Calculated properties

compound  space group  case  functional  remark  result
vanadium aluminum carbide MAX phase  -  J ∥ [-12-10] on (10-11), single crystal, Fuchs-Sondheimer-type diffuse surfaces with p = 0  r²SCAN + a Boltzmann size-effect model  not checked against measurements; its bulk resistivity comes from a calculation that missed its lab check  square-wire resistivity at 295 K (5 nm wide) 27.0 μΩ cm; square-wire resistivity at 295 K (10 nm wide) 20.4 μΩ cm; square-wire resistivity at 295 K (20 nm wide) 17.1 μΩ cm
free-standing HfO₂ slab (parent phase: polar orthorhombic Pca21, orientation: (101), cation layers: 8)  -  polar axis: c, adsorbates: none  r²SCAN+rVV10  not checked against measurements; it may have no barrier to the lower form; only metastable  polar displacement in the film's middle as a share of the bulk's (along the bulk's direction) 56 %; polar displacement of the cations relative to the anions in the film's middle (in-plane magnitude) 0.162 Å; polar displacement of the cations relative to the anions in the film's middle (toward the positive face) 0.070 Å
amorphous Hf2Si2O5N2  -  reaction Si-N + NH3 → Si-NH2 + H-N of one molecule with one Si-N bond, at one 1.7 Å bond picked as typical, with the attacked Si bonded to 2 O and 2 N, and the leaving N to 3 Si at angles of 122° and 123° to the bond  PBE0-D3(BJ) on r²SCAN+rVV10 geometries  the same calculation in r2SCAN+rVV10 missed its lab check on reaction energies; a learned potential made the glass; other bonds change too; the search is unsure in glasses with a metal; the attacked bond doesn't fully break  reaction energy (from the free gas and the empty glass, negative if favourable) 0.82 eV
a-SiO₂ surface, OH coverage 4.1 nm⁻²  -  reaction O-H* + (O)2SiHCl* → (O)3SiH* + HCl (later ligand exchange; following O-H* + SiHCl3 → O-SiHCl2* + HCl and then O-H* + O-SiHCl2* → (O)2SiHCl* + HCl; the grafted Si is bonded to two O of the surface), surface cell area 1.45 nm²  rev-vdW-DF2//r²SCAN+rVV10  r2SCAN+rVV10 missed its lab check on barriers; may be largely strain; one patch of a glass that a learned potential made  activation barrier 2.02 eV; reverse barrier (from the adsorbed products) 0.40 eV
the gas-phase reaction Nb(SiH3)Cl4 → NbCl4 + SiH3  -  -  CCSD(T)//PBE0-D3(BJ)  not checked against measurements  bond dissociation enthalpy at 298 K 144.4 kJ/mol
Si dangling bond bonded to two Si atoms and one Ge atom near the interface of a HfO₂/SiO₂ gate stack on strained Si₀.₅Ge₀.₅(001), Si₀.₅Ge₀.₅ at the in-plane lattice constant of Si  -  0.6 Å into the Si0.5Ge0.5 from interface 4, the lower (001) face of Si0.5Ge0.5 against SiO2, Fermi level at the VBM of Si0.5Ge0.5, against H2 molecules  HSE06  one site in one model; not checked against measurements  formation energy from the H-passivated site (charge +1) 1.40 eV; formation energy from the H-passivated site (charge 0) 1.03 eV; formation energy from the H-passivated site (charge -1) 1.32 eV
a-In–Ga–Zn–O with cation ratio In:Ga:Zn = 5:1:3  -  O atom (bonded to 3 In at 2.04 to 2.09 Å), defect-free, melt-quenched sample 3  r²SCAN  such values missed their lab check; a learned potential made the glass  quadrupole coupling C_Q of ¹⁷O 4.39 MHz; field-gradient asymmetry η 0.33
aluminum nitride  P6₃mc  O substituting for N at the I1 intrinsic stacking fault on (0001), charge state +1  HSE06 on r²SCAN geometries  not checked against measurements  segregation energy (on the site nearest the fault plane, negative if bound, from the side of the polar fault on which the guest's energy is lower) 0.208 eV; segregation energy (on the lowest site near the fault, negative if bound, from the side of the polar fault on which the guest's energy is lower) 0.003 eV
free-standing fluorite-type CeO₂ (Fm-3m) nanosheet with (110) faces and 8 cation layers  -  peroxide-type oxygen adsorption on both sides, 2 O per side per 42 Å² cell  one-shot HSE06 on r²SCAN+rVV10 orbitals and geometries  this method missed its lab check; the k-mesh can miss a band edge  ionisation energy (from the bulk band edge, mean of both faces) 7.34 eV
fluorinated α-Al₂O₃(0001) with 15.3 F/nm²  -  reaction Al(OH)* + 2 F* → Al vacancy + AlF2(OH)(g) at a top Al atom (originally bonded to 3 O and 3 F), surface unit cell of 1.37 nm²  ωB97M-V//r²SCAN+rVV10  not checked against measurements  desorption energy of the etch product 4.86 eV
4H-silicon carbide  -  B–F complex (B_C–Fᵢ), 4H polytype, charge +1, spin 1/2, on the quasi-cubic site of C, about Cs symmetry, nucleus: Si with 1 F at 1.68 Å and 3 C at 1.82 to 1.84 Å, 2.96 Å from the atom with the most spin  PBEsol on HSE06 geometries  -  net spin on the atom (in its Voronoi cell) 0.004 electrons
reactant adduct of the vapor-phase abstraction step MoO₂I₂ + H → MoO₂I + HI  -  multiplicity = 2  ωB97M-V//ωB97X-D3(BJ)  not checked against measurements  enthalpy at 298 K relative to the separated reactants -56.7 kJ/mol